Calculated properties

crystal	symmetry	system	theory	remark	energy of formation [eV per atom]	experiment
PtTaS₄	P2/m, #10	-	PBE+D3(BJ)	-	-0.68	-
Ti₂SrPbO₆	P4/mmm, #123	-	MACE-MPA-0+D3(BJ) (machine-learned potential)	-	-2.95	-
θ-aluminum(III) oxide	-	-	DFT (PBE)	-	-3.01	Al2O3 (rhombohedral, R-3c): formation enthalpy = -1675.7 kJ/mol (298 K)
Sc₂YN₃	P2₁/m, #11	-	DFT (LDA)	doubtful: it includes the strain energy of another functional's geometry	-2.20	-
PdCeHg	P-62m, #189	-	DFT (LDA)	doubtful: it includes the strain energy of another functional's geometry	-0.61	-
AlInSc₃N₅	R3m, #160	-	DFT (PBE)	-	-1.25	-
MoTiC	P3m1, #156	-	TPSS	-	-0.52	-
Ni₂PtCoRu₄	P4/mmm, #123	-	DFT (PBEsol)	-	0.15	-
Ga₂S₂Te	I4₁md, #109	-	DFT (PBEsol)	-	-0.57	-
InBAl₂P₄	Pmm2, #25	-	DFT (PBEsol)	-	-0.29	-
ordered NiSi₀.₂₅Ge₀.₇₅	R3, #146	-	AM05	doubtful: it includes the strain energy of another functional's geometry	-0.31	-
C₇Si₅	Cm, #8	-	SevenNet-0 (machine-learned potential)	-	0.46	-
AlBiO₃	R32, #155	-	MACE-MPA-0+D3(BJ) (machine-learned potential)	-	-2.12	-
Ta3ZrC4	Cmmm	-	MS2	-	-0.69	-
AlGa₃Y₂N₆	Cm, #8	-	DFT (PBEsol)	-	-0.97	-
Pb₂GeSe₃	P3m1, #156	P3m1 atomic arrangement with 17% mixed pairs	DFT (PBEsol)	-	-0.42	-
InSc₅N₆	P4/mmm, #123	-	DFT (PBE)	doubtful: it includes the strain energy of another functional's geometry	-1.51	-
GeSi4C5	I-4m2	-	DFT (LDA)	-	-0.12	-
RuTiW₂O₈	Pm, #6	-	DFT (LDA)	doubtful: it includes the strain energy of another functional's geometry	-2.49	-
CaMg₂SrH₈	P-3m1, #164	-	PET-OMat-S (machine-learned potential)	-	-0.22	-
NbPC	R-3m, #166	-	rev-vdW-DF2	-	0.45	-
Tl₂KAsO₄	I-42m, #121	-	DFT (PBEsol)	-	-1.22	-
Ni4Cd3Ge3	P2/m	-	DFT (PBEsol)	-	-0.17	-
AsBiSe₂Te	R3m, #160	-	optB88-vdW	doubtful: it includes the strain energy of another functional's geometry	-0.17	-